Simulation summary

Crystal & Case & Functional & Remark & Reaction threshold energy from thermochemistry at 0 K [eV] \\
\hline
H⁻ loss from gaseous GaH₃(thf) upon electron attachment to leave GaH₂(thf) & thf: tetrahydrofuran & r²SCAN-D4//ωB97X-D3(BJ) & not checked against measurements & 2.76 \\
S⁻ formation from gaseous MoSCl by electron-induced ion-pair dissociation, leaving MoCl⁺ & - & r²SCAN-D4//ωB97X-D3(BJ) & not checked against measurements & 10.70 \\
gas-phase dissociative ionization e⁻ + Sc(MeCp)3 → Sc(MeCp)2⁺ + MeCp + 2 e⁻ & - & ωB97M-V//ωB97X-D3(BJ) & not checked against measurements & 7.99 \\
EI fragmentation FeF(CO)₃ + e⁻ → [CO]⁺ + FeF(CO)₂ + 2e⁻ (gas phase) & - & B2GP-PLYP-D3(BJ)//ωB97X-D3(BJ) & not checked against measurements; a ground state's spin is unsure; spin-contaminated & 15.09 \\
gas-phase DI process GeH₂(SiH₃) + e⁻ → SiH₃ + [GeH₂]⁺ (loosely bound adduct of its fragments) + 2 e⁻ & - & PBE0-D3(BJ)//ωB97X-D3(BJ) & not checked against measurements & 10.96 \\
gas-phase dissociative electron attachment e⁻ + CoCp(N2) → Co(N2)⁻ + Cp & - & B2GP-PLYP-D3(BJ)//ωB97X-D3(BJ) & not checked against measurements; spin-contaminated & 3.14 \\
O⁻ formation from gaseous MoO₂Cl(NH₂) by electron-induced ion-pair dissociation, leaving MoOCl(NH₂)⁺ & - & B2GP-PLYP-D3(BJ)//ωB97X-D3(BJ) & not checked against measurements & 13.29 \\
electron-impact dissociative attachment of FeCl(CO)₄ gas forming Fe(CO)₄ and Cl⁻ & - & r²SCAN-D4//ωB97X-D3(BJ) & not checked against measurements; a ground state's spin is unsure & -0.50 \\
the gas-phase dissociative electron attachment e⁻ + GaMe(vinyl) → Ga(vinyl) + CH3⁻ & - & r²SCAN-D4//ωB97X-D3(BJ) & not checked against measurements & 1.53 \\
H⁻ formation from gaseous AlHI₂ by electron-induced ion-pair dissociation, leaving AlI₂⁺ & - & B2GP-PLYP-D3(BJ)//ωB97X-D3(BJ) & not checked against measurements & 9.88 \\
gas-phase ion-pair formation e⁻ + BH(OiPr) → BH⁻ + OiPr⁺ (rearranged) + e⁻ & - & PBE0-D3(BJ)//ωB97X-D3(BJ) & not checked against measurements & 10.63 \\
the gas-phase dissociative ionization e⁻ + C2H5Br → CH2BrCH2 + H⁺ + 2 e⁻ & parent molecule: bromoethane & r²SCAN-D4//ωB97X-D3(BJ) & - & 17.57 \\
the gas-phase dissociative ionization e⁻ + SiMe(OH)2 → Si(OH)2 + CH3⁺ + 2 e⁻ & - & ωB97M-V//ωB97X-D3(BJ) & not checked against measurements & 11.31 \\
the gas-phase dissociative electron attachment e⁻ + WHF3 → WHF2 + F⁻ & - & CCSD(T)//ωB97X-D3(BJ) & not checked against measurements; a ground state's spin is unsure & 2.18 \\
gas-phase dissociative ionization e⁻ + EtSH → CH2CH2SH⁺ (rearranged) + H + 2 e⁻ & parent molecule: ethanethiol & ωB97M-V//ωB97X-D3(BJ) & not checked against measurements & 10.90 \\
gas-phase dissociative electron attachment e⁻ + Hdmamp → (CH3)2NCHC(CH3)2OH + H⁻ & parent molecule: 1-dimethylamino-2-methyl-2-propanol & B2GP-PLYP-D3(BJ)//ωB97X-D3(BJ) & not checked against measurements & 3.31 \\
dissociative attachment process e + SiF₂ClI → I + SiF₂Cl⁻ in the gas phase & - & PBE0-D3(BJ)//ωB97X-D3(BJ) & not checked against measurements & 0.73 \\
gas-phase dissociative electron attachment e⁻ + GaCl2(NHtBu) → GaCl2⁻ + NHtBu & - & B2GP-PLYP-D3(BJ)//ωB97X-D3(BJ) & not checked against measurements & 0.51 \\
gas-phase dissociative electron attachment e⁻ + AsCl2(NEtMe) → AsCl2⁻ + NEtMe & - & B2GP-PLYP-D3(BJ)//ωB97X-D3(BJ) & not checked against measurements; a ground state's spin is unsure & 0.89 \\
F-atom loss on electron ionization of gaseous SiHFCl (products: SiHCl⁺ + F + 2 e⁻) & - & CCSD(T)//ωB97X-D3(BJ) & not checked against measurements & 14.27 \\
gas-phase dissociative ionization e⁻ + SnH2(NHMe2) → SnH2⁺ (as loosely held pieces) + HNMe2 + 2 e⁻ & - & PBE0-D3(BJ)//ωB97X-D3(BJ) & not checked against measurements & 8.82 \\
the gas-phase dissociative ionization e⁻ + Y(iPr-fmd) → Y⁺ + iPr-fmd + 2 e⁻ & iPr-fmd: N,N'-diisopropylformamidinato & PBE0-D3(BJ)//ωB97X-D3(BJ) & not checked against measurements; a ground state's spin is unsure & 10.74 \\
the gas-phase dissociative ionization e⁻ + SnH2Cl → SnHCl + H⁺ + 2 e⁻ & - & PBE0-D3(BJ)//ωB97X-D3(BJ) & not checked against measurements & 15.21 \\
gas-phase DEA channel RuH(CO) + e⁻ → RuH⁻ + CO & - & ωB97M-V//ωB97X-D3(BJ) & not checked against measurements; spin-contaminated & 1.30 \\
electron-impact dissociative attachment of SiH₂FCl gas forming SiH₂Cl and F⁻ & - & ωB97M-V//ωB97X-D3(BJ) & not checked against measurements & 3.27 \\
gas-phase ion-pair formation e⁻ + Zr(MeCp)Me(OMe) → Zr(MeCp)(OMe)⁺ + CH3⁻ + e⁻ & - & r²SCAN-D4//ωB97X-D3(BJ) & not checked against measurements & 8.62 \\
gas-phase dissociative ionization e⁻ + ZrCl3(OPh) → ZrCl2(OPh)⁺ + Cl + 2 e⁻ & - & r²SCAN-D4//ωB97X-D3(BJ) & not checked against measurements & 12.05 \\
gas-phase dissociative ionization e⁻ + Si(OH)2(OEt)2 → Si(OH)2(OEt) + OEt⁺ (rearranged) + 2 e⁻ & - & B2GP-PLYP-D3(BJ)//ωB97X-D3(BJ) & not checked against measurements & 11.57 \\
the gas-phase dissociative electron attachment e⁻ + GeMe(NH2)2 → GeMe(NH2)⁻ + NH2 & - & B2GP-PLYP-D3(BJ)//ωB97X-D3(BJ) & not checked against measurements & 1.96 \\
gas-phase dissociative ionization e⁻ + Si(NH2)(NMe2)3 → Si(NMe2)3⁺ + NH2 + 2 e⁻ & - & ωB97M-V//ωB97X-D3(BJ) & not checked against measurements & 9.61 \\
gas-phase reaction e + NiH → Ni⁺ + H + 2e & - & B2GP-PLYP-D3(BJ)//ωB97X-D3(BJ) & not checked against measurements; the double hybrid and the other functionals disagree; spin-contaminated & 9.59 \\
I⁻ formation from gaseous SiCl₂BrI by electron-induced ion-pair dissociation, leaving SiCl₂Br⁺ & - & PBE0-D3(BJ)//ωB97X-D3(BJ) & not checked against measurements & 7.89 \\